ωB97X-D3(BJ) predicts that gaseous Ru(C2H5)Cl(CO)2 has a μ_tot of 3.84 D. ωB97M-V without VV10//ωB97X-D3(BJ) gives gaseous Hf(OMe)4(NCMe) (name: (acetonitrile)tetramethoxohafnium) a μ_tot of 6.70 D. scalar-relativistic r2SCAN predicts that a single gas-phase pair of neutral Mn and Cd atoms (lowest electronic state located, positive if the negative end points away from Cd) has a dipole moment at a separation of 0.3 Å of 1.41 D, a dipole moment at a separation of 0.35 Å of 2.03 D, a dipole moment at a separation of 0.4 Å of 1.90 D, a dipole moment at a separation of 0.45 Å of 1.85 D, a dipole moment at a separation of 0.5 Å of 0.88 D and a dipole moment at a separation of 0.6 Å of 0.21 D. scalar-relativistic r2SCAN gives a single gas-phase pair of neutral Ar and Zr atoms (lowest electronic state located, positive if the negative end points away from Zr) a dipole moment at a separation of 0.6 Å of -0.29 D, a dipole moment at a separation of 0.7 Å of 1.90 D, a dipole moment at a separation of 0.8 Å of 1.93 D, a dipole moment at a separation of 0.9 Å of 1.08 D, a dipole moment at a separation of 1 Å of 1.10 D and a dipole moment at a separation of 1.1 Å of -0.49 D.